Crystal  Case  Method  Remark  Result
reaction Al(CH3)2Cl* → Al(CH3)2* + Cl* on Al-terminated RuAl(100) precovered with 3.1 (Cp) per nm²  periodic surface cell of 1.61 square nanometres  r2SCAN+rVV10//rev-vdW-DF2  the same calculation in rev-vdW-DF2 missed its lab check on clean surfaces' barriers; the barrier may be far too high, as the top wasn't joined to the reactant; no saddle, as the path falls straight to the products  top of the proposed energy profile, referenced to the adsorbed reactant 0.52 eV
reaction Al(iPr-amd)(CH3)2* → Al(iPr-amd)(CH3)* + CH3* on Co(0001)  iPr-amd: N,N'-diisopropylacetamidinate  rev-vdW-DF2  this method missed its lab check; no saddle, as the path falls straight to the products  top of the proposed energy profile, referenced to the adsorbed reactant 0.12 eV; apparent barrier along the proposed path, referenced to the gas-phase reactant -0.97 eV
reaction Al(CH3CH(CH2)CH3)2(Me-amd)* → Al(CH3CH(CH2)CH3)2* + Me-amd* on Al/Cu-terminated η2-CuAl(001) (axes b < c < a)  Me-amd: N,N'-dimethylacetamidinate  rev-vdW-DF2  this method missed its lab check; no saddle, as the path falls straight to the products; the top lies below the separated reactants or products  top of the proposed energy profile, referenced to the adsorbed reactant -0.02 eV; apparent barrier along the proposed path, referenced to the gas-phase reactant -2.03 eV
reaction Zr(N(CH3)2)3(Cp)* → Zr(CH3NCH2)(N(CH3)2)2(Cp)* + H* on Si-terminated ZrSi2(021) (axes c < a < b)  -  rev-vdW-DF2  this method missed its lab check; no saddle was found on the path  top of the proposed energy profile, referenced to the adsorbed reactant 0.85 eV; apparent barrier along the proposed path, referenced to the gas-phase reactant -0.52 eV